DFT results

lanthanum gold oxide LaAuO (P4/nmm, tetragonal); r2SCAN with spin–orbit coupling; valence spin splitting: 0.00 meV; valence spin splitting coefficient α: 0.00 eV Å; conduction spin splitting: 0.00 meV; conduction spin splitting coefficient α: 0.00 eV Å
copper tin sulfide Cu$_2$SnS$_3$ (Imm2, orthorhombic); r²SCAN; sunlight absorbed by an opaque piece: 70 %; daylight through a 10 nm film: 59 %; width of hyperbolic range: 0.00 eV; mean interband ε2 from 800 to 2500 nm: 6.4
strontium aluminum telluride SrAl$_2$Te$_4$ (P4/nbm, tetragonal); r2SCAN+rVV10; distance to the next valence band: 0.00 eV
Ca4Hf4O11 (Pm); r²SCAN; shear modulus: 90.4 GPa; Young's modulus: 225 GPa; Poisson ratio: 0.25; density: 6.86 g/cm³; hydrostatic bulk modulus: 146 GPa; universal anisotropy index: 0.11
barium silver indium selenide Ba$_4$AgInSe$_6$ (P2$_1$/c, monoclinic); r2SCAN+rVV10; energy above hull: 0.0 meV/atom; cohesive energy: 4.38 eV/atom; density: 5.58 g/cm³
NbAgGa$_2$ intermetallic (P4/mmm, tetragonal); r²SCAN (remark: metallic, and in good metals electrons carry most of the heat); electronic thermal conductivity by Wiedemann Franz at 300 K: 71 W/(m K); bulk over shear modulus: 2.18; longitudinal sound speed: 5.05 km/s; transverse sound speed: 2.70 km/s; mean sound speed: 3.01 km/s; Debye temperature: 355 K; minimum lattice thermal conductivity: 0.91 W/(m K)
La$_8$IrZn$_2$ intermetallic (C2/m, monoclinic); r²SCAN; field gradient Vzz (Zn): -2.85 ×10²¹ V/m²; field gradient's asymmetry (Zn): 0.26; quadrupole coupling size (Zn): 8.40 MHz; highest NQR line (Zn): 2.49 MHz
AgAuIn intermetallic (P4/nmm, tetragonal); r²SCAN; plasma frequency: 8.10 eV; rms Fermi velocity: 12.5 ×10⁵ m/s; resistivity times mean free path: 9.70 ×10⁻¹⁶ Ω m²; lowest plasma frequency: 6.80 eV; highest plasma frequency: 8.68 eV; resistivity times mean free path along best axis: 8.52 ×10⁻¹⁶ Ω m²
cesium thallium zinc bromide Cs$_3$TlZn$_2$Br$_8$ (P$\bar{3}$m1, trigonal); r2SCAN+rVV10; nearest neighbours (Zn–Br): 2.33 Å; nearest neighbours (Tl–Br): 3.12 Å; nearest neighbours (Cs–Br): 3.46 Å
V$_4$Cr$_3$Ni intermetallic (Pmmm, orthorhombic); r²SCAN; shear modulus: 78.9 GPa; Young's modulus: 200 GPa; Poisson ratio: 0.27; density: 6.89 g/cm³; hydrostatic bulk modulus: 146 GPa; universal anisotropy index: 0.14
V5Fe6Zn (Immm); r²SCAN; shear modulus: 80.9 GPa; Young's modulus: 200 GPa; Poisson ratio: 0.24; density: 7.15 g/cm³; hydrostatic bulk modulus: 127 GPa; universal anisotropy index: 0.23
IrTeSe$_4$ (C2/m, monoclinic); r2SCAN+rVV10; elastic constant (C46): -2.7 GPa